VOF in P4_12_12 / r²SCAN+U / maximum on-site magnetic moment: 1.53 μ_B / saturation magnetisation μ_0M_s: 0.71 T / min(E_non-FM) − EFM: 27 meV per magnetic atom
Ni2Al2O5 in P-3 / r²SCAN+U / maximum on-site magnetic moment: 1.64 μ_B / saturation magnetisation μ_0M_s: 0.00 T / min(E_non-FM) − EFM: -63 meV per magnetic atom
CaCoCrWSe6 in P-1 / r²SCAN (remark: the magnetic order is undecided) / maximum on-site magnetic moment: 2.83 μ_B / saturation magnetisation μ_0M_s: 0.05 T / magnitude of the spin polarisation P at the Fermi energy: 26 % / min(E_non-FM) − EFM: -9 meV per magnetic atom
AlVBO4 in Pnma / r²SCAN+U / maximum on-site magnetic moment: 2.25 μ_B / saturation magnetisation μ_0M_s: 0.00 T / min(E_non-FM) − EFM: -20 meV per magnetic atom
TiW2O6 in P21/c / r²SCAN+U (remark: the magnetic order is undecided) / maximum on-site magnetic moment: 1.00 μ_B / saturation magnetisation μ_0M_s: 0.46 T / magnitude of the spin polarisation P at the Fermi energy: 100 % / min(E_non-FM) − EFM: 0.0 meV per magnetic atom
Y2CoSnO6 in P2_1/m / r²SCAN+U+rVV10 / maximum on-site magnetic moment: 2.54 μ_B / saturation magnetisation μ_0M_s: 0.00 T / min(E_non-FM) − EFM: -48 meV per magnetic atom
Ba4MnFeTa2O12 in P42/mmc / r²SCAN / maximum on-site magnetic moment: 3.85 μ_B / saturation magnetisation μ_0M_s: 0.00 T / min(E_non-FM) − EFM: -51.6 meV per magnetic atom
SrMn3O4 in Cm / r²SCAN+U / maximum on-site magnetic moment: 3.98 μ_B / saturation magnetisation μ_0M_s: 0.00 T / min(E_non-FM) − EFM: -180 meV per magnetic atom
CaAg4O3 in P-3m1 / r²SCAN (remark: the magnetic order is undecided) / maximum on-site magnetic moment: 0.18 μ_B / saturation magnetisation μ_0M_s: 0.01 T / magnitude of the spin polarisation P at the Fermi energy: 4 % / min(E_non-FM) − EFM: 2 meV per magnetic atom
NiB3 in Imma / r²SCAN (remark: the magnetic order is undecided) / maximum on-site magnetic moment: 0.21 μ_B / saturation magnetisation μ_0M_s: 0.07 T / magnitude of the spin polarisation P at the Fermi energy: 29 % / min(E_non-FM) − EFM: 1 meV per magnetic atom
Ru2O3(SO4) in P-1 / r²SCAN+rVV10 / maximum on-site magnetic moment: 0.70 μ_B / saturation magnetisation μ_0M_s: 0.00 T
MnAl3Ge in P-1 / r²SCAN / maximum on-site magnetic moment: 3.10 μ_B / saturation magnetisation μ_0M_s: 0.00 T / magnitude of the spin polarisation P at the Fermi energy: 0.00 % / min(E_non-FM) − EFM: -90 meV per magnetic atom
FeNb2O3 in P4/mmm / r²SCAN / maximum on-site magnetic moment: 3.02 μ_B / saturation magnetisation μ_0M_s: 0.00 T / magnitude of the spin polarisation P at the Fermi energy: 0.00 % / min(E_non-FM) − EFM: -114 meV per magnetic atom
Sr4ON2 in P2/m / r²SCAN / maximum on-site magnetic moment: 0.26 μ_B / saturation magnetisation μ_0M_s: 0.00 T / magnitude of the spin polarisation P at the Fermi energy: 53 % / min(E_non-FM) − EFM: -49 meV per magnetic atom
MgTi2O4 in I4_1/a / r²SCAN+U / maximum on-site magnetic moment: 0.66 μ_B / saturation magnetisation μ_0M_s: 0.00 T / min(E_non-FM) − EFM: -10 meV per magnetic atom
RuNb2O5 in C2/m / r²SCAN (remark: the magnetic order is undecided) / maximum on-site magnetic moment: 0.05 μ_B / saturation magnetisation μ_0M_s: 0.00 T / magnitude of the spin polarisation P at the Fermi energy: 0.00 % / min(E_non-FM) − EFM: 0.0 meV per magnetic atom